First-principles data

According to PBEsol on r2SCAN+rVV10 geometries, an unsupported 6-cation-layer (001) slab cleaved from ferroelectric o-HfO₂ (Pca21) (polar axis ∥ c, per 1×2 cell of 52 Å²: 2 OH⁻ on the positive face, 2 H⁺ on the negative face, 1 Ca-for-Hf substitutions, 1 O vacancy, with Ca in the surface cation layer at the positive end of the polarization) (remark: not checked against measurements) has a solution energy (taking up rock-salt CaO and giving off monoclinic HfO2) of -0.604 eV per Ca.